{"formula": "ScPtSi", "sg": "Pnma", "case": "(210) surface", "xc": "r²SCAN", "specific surface energy [J m-2]": 1.7}